Computed values

Cr2SnTe4 (Fd-3m) by r2SCAN+rVV10 => EFG asymmetry (Te) 0.00
La6CuAg (I4/mmm) by DFT (r2SCAN) => EFG asymmetry (Cu) 0.00, EFG asymmetry (Ag) 0.00
Cu3MgTe4 (P-43m) by DFT (r2SCAN) => EFG asymmetry (Te) 0.00
Cu6CoO8 (Fm-3m) by r2SCAN+U => EFG asymmetry (O) 0.00, absolute value of eQV_zz/h at the oxygen nucleus 5.76 MHz, highest nuclear quadrupole resonance frequency of oxygen 1.73 MHz
Zn4TeSe3 (P-43m) by r2SCAN+rVV10 => EFG asymmetry (Se) 0.00